Computed values

Sc2MoN [R-3m]
functional: r²SCAN
net magnetic moment μ: 0.00 μB/atom

Ca2RhGeO6 [P21/c]
functional: r²SCAN
formation energy from the elements: -2.16 eV per atom

Ac<sub>5</sub>Rh<sub>2</sub>(311) slab [C2/c, monoclinic]
functional: r²SCAN
surface energy per unit area: 0.71 J/m²

FeV(BO<sub>3</sub>)<sub>2</sub> [R32, rhombohedral]
functional: r²SCAN+U
incompressibility: 200 GPa

CsKAg4Te2Se [C2/m]
functional: HSE06
computed band gap: 0.62 eV

Ti<sub>4</sub>MnInGa<sub>2</sub>(210) slab [P4/mmm, tetragonal]
functional: r²SCAN
surface energy per unit area: 1.72 J/m²

MgS [I4/mcm, tetragonal]
functional: r²SCAN
formation energy from the elements: -1.57 eV per atom
measured: MgS (Fm-3m): formation enthalpy = -79.4 kcal/mol (298 K)

FeNiSi [Pnma, orthorhombic], j: 0.4, double counting: fixed, bands: r2scan, kelvin: 600
functional: r²SCAN+DMFT at 600 K with J = 0.4 eV and a fixed double counting
spectral weight on magnetic ions normalised to the total at the poorer edge of the DMFT energy gap, assigned 0 if there is no gap or a broad band sets it: 0.00 %